formula & system & method & remark & change in apparent activation energy relative to the clean surface, both measured from the gas phase [eV] \\
\hline
reaction H₂* → 2 H* on Ir(211) precovered with 2.2 hfac per nm² & 1.82 nm² cell, hfac: hexafluoroacetylacetonate & RPBE//rev-vdW-DF2 & the saddle is mainly another motion than the bond's breaking; the clean surface's value is doubtful; the clean surface's cell may differ in width & 0.00 \\
the reaction SiH3CH3* → SiH2CH3* + H* on Si-terminated Mo3Si(110) precovered with 8.9 Cl per nm² & 1.35 nm² cell & optB88-vdW//rev-vdW-DF2 & the same calculation in rev-vdW-DF2 missed its lab check on clean surfaces' barriers; the layer rearranges into a higher form than its reference, and a lower one may exist; only an estimate, as no saddle converged; it binds differently on the clean surface & 1.77 \\